Calculated properties

Formula; Space group; Case; Method; Remark; Result
Mo(110) (clean surface); -; C atom (bonded to H and 2 C, and to 3 Mo of the surface) of intact adsorbed RuCp2, coverage 0.89 per nm²; RPBE ΔSCF on r2SCAN+rVV10 geometries; "its lab check passed, but had no case like this; partly dissociated, with a bond stretched by over 18%"; core-level C 1s binding energy (from the Fermi level, calibrated to one measured line) 284.43 eV
ordered Hf₀.₅Zr₀.₅O₂; Pc; (F_{O}–F_{O}) defect complex, polar orthorhombic phase, Hf and Zr in alternate (001) planes, charge -1, spin 1/2, on the O site with 1 Hf and 2 Zr at a mean 2.11 Å and the O site with 1 Hf and 2 Zr at a mean 2.11 Å, about C1 symmetry, nucleus: F with 1 Hf at 2.19 Å, 2 Zr at 2.20 to 2.34 Å and 1 O at 2.49 Å, part of the defect, 2.2 Å from the atom with the most spin; DD-PBE0 on HSE06 geometries; this charge is never the stable one; "isotropic ¹⁹F hyperfine coupling a 48.6 MHz; axial ¹⁹F hyperfine coupling b (A∥ = a + 2b) 31.8 MHz; net spin on the atom (in its Voronoi cell) 0.058 electrons"
amorphous In-Ga-Zn-O (In:Ga:Zn = 2:3:1); -; Ga atom (bonded to 4 O at 1.81 to 1.90 Å), defect-free, quenched sample 8; DFT (r2SCAN); "such values missed their lab check; a learned potential made the glass"; "quadrupole coupling C_Q of ⁷¹Ga -20.1 MHz; field-gradient asymmetry η 0.39"
α-quartz SiO2(10-10) with 7.6 vicinal silanols per nm²; -; ordered monolayer of the aminosilane C10H17NSi (O-H* + R-SiMe2(NMe2) → O-SiMe2R* + HNMe2, R = phenyl), 2.55 molecules per nm², 2 per cell; rev-vdW-DF2; "this kind of calculation missed its lab check; such tilts were far too large"; mean tilt of the tails from the surface normal 45.5 degrees
substitutional fluorine impurity (F_O) in low-density (5.53 g cm⁻³) amorphous InGaZnO₄; -; at an O site originally bonded to Ga at 1.90 Å, Zn at 2.02 Å, In at 2.11 Å, Zn at 2.12 Å; HSE06 (relaxed in HSE06); "a learned potential made the glass; not checked against measurements; one site in one model; one of its charges may have a lower form; the ion has left its site, so it's more like an interstitial near a neutral vacancy; it settled at another place or with other bonds; includes a lasting rearrangement of the glass"; transition level below conduction band (+1/-1) -0.45 eV
one H2 molecule on free-standing graphene with a divacancy rebuilt as three pentagons and three heptagons; -; -; rev-vdW-DF2 on r2SCAN+rVV10 geometries; "r2SCAN+rVV10 missed its lab check on the few such cases measured; one such state, which may not be the lowest"; energy relative to the free gas (dissociated and chemisorbed) -0.18 eV
180° DW on (010) in o-ZrO₂ (Pca21); -; with the tetragonal pattern kept and the polar layers in register, strained across the polar axis by -1.5% along a and 0% along b; LDA on r2SCAN+rVV10 geometries; "not checked against measurements; may be far too low, as this method favours a form midway through the step"; barrier for the whole wall to move one step (with oxygen staying in its cation tetrahedron) 20.7 mJ/m²
reaction Rh(MeCp)(chd)* → Rh(cyclo[C(CH2)CHCHCHCH])(chd)* + H* on Rh(111) precovered with 7.6 O per nm²; -; 1.57 nm² cell, chd: 1,3-cyclohexadiene; RPBE//rev-vdW-DF2; "the layer has a lower arrangement that the search missed; the barrier may be too high, as the path starts above the reactants' lowest state; the layer rearranges into a higher form than its reference, and a lower one may exist; the search may have missed a lower arrangement of the layer; it binds differently on the clean surface"; energy of the transition state less that on the clean surface, both relative to the gas 1.02 eV
monoclinic HfO₂; -; (V_{O}–V_{O}) defect complex, on the O site with 4 Hf neighbours at a mean 2.20 Å and the O site with 4 Hf neighbours at a mean 2.20 Å, net spin 1 μB at charge -1 and 0 μB at charge -2; HISS + one-dimensional multiphonon theory with HSE06 coupling; "the spin is unsure; other routes probably dominate; such values missed their lab check badly, and real capture can be far faster"; direct multiphonon capture cross-section at 300 K (electron capture at charge -1) 1.2e-19 cm²
B-Nb2O5; C2/c; P on Nb's site; DD-RSH-CAM; -; transition level below conduction band (0/-2) 0.35 eV
wurtzite GaN with Sr on 8.33% of the cation sites and Sn on 8.33% of the cation sites; -; stress-free, one quasi-random Ga40Sr4Sn4N48 cell; r2SCAN+rVV10; -; "density 6.062 g/cm³; effective polar phonon frequency (perpendicular to c) 508 cm-1; effective polar phonon frequency (along c) 480 cm-1"
ferroelectric o-phase (Pca21) HfO₂ (111) layer between two grounded Ru (0001) contacts; -; 6 cation planes thick, hcp Ru strained to fit the film, abrupt single-domain model, polarization counted from cubic fluorite, with 1/2 F added for each outermost cation at its top interface, polarized away from the top interface; TASK on r2SCAN+rVV10 geometries; not checked against measurements; out-of-plane electric field in the film (negative if it opposes the polarization) -1.6 MV/cm
wurtzite GaN; P63mc; Mn on Ga's site next to S on N's site, net spin 4 μB at charge +1 and 5 μB at charge 0, in a metastable form at charge +1; HISS; this method missed its lab check; "transition level above valence band (+1/0) 1.23 eV; transition level below conduction band (+1/0) 2.82 eV"
Sc-doped polar orthorhombic HfO₂ (Pca2₁) with Sc on 6.25% of cation sites and charge-compensating vacancies on 1.56% of O sites; -; (111) film at +1% biaxial strain, one quasi-random Hf30Sc2O63 cell, uniform polarization reversal with oxygen crossing the cation planes, through Pbcm; HSE06 on r2SCAN+rVV10 geometries; -; calculated band gap (at the transition state) 4.95 eV
gaseous InMe2(iPr); -; name: isopropyldimethylindium; G0W0@ωB97X-D3(BJ)//ωB97X-D3(BJ); not checked against measurements; "binding energy of occupied level 8 (counted from the highest, with levels of like energy grouped) 15.0 eV; binding energy of occupied level 9 (counted from the highest, with levels of like energy grouped) 18.6 eV; binding energy of occupied level 10 (counted from the highest, with levels of like energy grouped) 21.3 eV; binding energy of occupied level 11 (counted from the highest, with levels of like energy grouped) 22.1 eV; binding energy of occupied level 12 (counted from the highest, with levels of like energy grouped) 23.5 eV; binding energy of occupied level 13 (counted from the highest, with levels of like energy grouped) 23.7 eV"
intermediate in the aqueous cleavage of the Si-N bond of Si(CH2SiH3)(OH)2-NHSiH3 (a cluster model of SiCN) by HF2⁻ with NH4⁺; -; "3 further explicit waters, etchant at 1 mol/L, its parts already together, associative path; at this point: adduct"; B3LYP-D4/C-PCM; -; "Si-N distance (bond to the leaving group) 2.103 Å; Si-F distance (new bond) 1.705 Å; angle between the new bond and the bond to the leaving group 176 degrees"
SiH3(NMe2) on the adsorbate-free Ru(101̄0) surface; -; coverage 1.09 per nm², reacted: split into SiC2H6N (on Ru) and 3 × H (on Ru), 3 Si-H bonds opened; vdW-DF2; -; shortest bond from adsorbate Si to surface Ru 2.49 Å
OH/H₂O-terminated AlN(0001) (3:1, one adsorbate on each top Al atom); -; intact adsorbed SiH2Cl2, coverage 1.00 per nm²; r2SCAN on r2SCAN+rVV10 geometries; "the slab has an unscreened polarization field; the surface is metastable, as it has a lower form; at best metastable, as a reacted form is lower; a bond of the surface opens"; shift of the vacuum level by the adsorbate (relative to the adsorbate-free surface) 1.10 eV
Ta(110) (clean surface); -; "surface Ta atom (bonded to 10 Ta, and to Si of the adsorbate; 0.1 Å above the adsorbate-free surface's top heavy atom) beside the adsorbed product of the step SiH3* → SiH2* + H* (earlier: SiH4 dissociates at its bond to H), coverage 0.81 per nm²"; r2SCAN+rVV10; the product may have lower forms; "shortest bond length Ta-Ta 2.81 Å; longest bond length Ta-Ta 3.33 Å; bond length Ta-Si (to the adsorbate) 2.76 Å"
hydroxylated α-phase Al₂O₃(0001) at 15.3 bridging OH per nm²; -; "reaction O-WF5* + H2O → O-WF4(OH)* + HF (co-reactant's ligand exchange; following O-H* + WF6 → O-WF5* + HF; the grafted W is bonded to one O of the surface), 1.37 nm² cell"; rev-vdW-DF2//r2SCAN+rVV10; "r2SCAN+rVV10 missed its lab check on barriers; other bonds change too"; reverse barrier (from the adsorbed products) 1.02 eV
W; Pm3̄n; vacancy-mediated nickel diffusion, on W's site, paired with a vacancy of W; RPBE on r2SCAN geometries; not checked against measurements; "migration barrier (within the (001) plane) 2.83 eV; upper bound on the migration barrier (in all three dimensions) 2.85 eV; top of the highest hop in which the guest moves (above the lowest guest-vacancy pair) 2.65 eV; solute-vacancy binding energy (positive if they attract) 0.15 eV"
bimolecular gas-phase exchange MoO₂F₂ + SiH(CH₃)₃ → MoH(O)₂F + SiF(CH₃)₃; -; -; transition-state theory with Eckart tunneling on ωB97M-V//ωB97X-D3(BJ); not checked against measurements; "log10 of the reaction probability per collision (100 °C, high-pressure limit) -11.4; log10 of the reaction probability per collision (200 °C, high-pressure limit) -10.2; log10 of the reaction probability per collision (300 °C, high-pressure limit) -9.4; log10 of the reaction probability per collision (400 °C, high-pressure limit) -8.8"
Zn on Hf's site near the interface of amorphous HfO2 on amorphous InGa3Zn2O8; -; 1.3 Å into the amorphous HfO2 from interface 2, at a site bonded to 6 O; hybrid DFT (HSE06); "one site in one model; a metastable level; not converged with the cell's size; this method missed its lab check"; "vertical level above valence band of amorphous InGa3Zn2O8 (charge -1 to -2) 2.61 eV; relaxation energy after the vertical transition (charge -1 to -2) 1.31 eV; vertical level above valence band of amorphous InGa3Zn2O8 (charge -2 to -1) 0.32 eV; relaxation energy after the vertical transition (charge -2 to -1) 0.98 eV; mass-weighted displacement ΔQ between the charge states (-1/-2) 4.2 amu^½ Å"
wet-etch step in which aqueous F⁻ together with NH₄⁺ breaks the Ge-Si bond of GeH₂(OH)-SiH₃ (cluster model for SiGe); -; 3 further explicit waters, etchant at 1 mol/L, its parts already together, associative path; ωB97M-V/SMD//B3LYP-D4; "this method missed its lab check; the change with temperature is unreliable; ωB97M-V's barriers for Ge and SiGe are far above those from measured etch rates"; "Gibbs energy barrier at 80 °C (largest rise from the reactants or any minimum reached first) 144.8 kJ/mol; log10 of the Eyring rate per bond in s⁻¹ (80 °C, 1 mol/L of preassociated etchant) -8.5"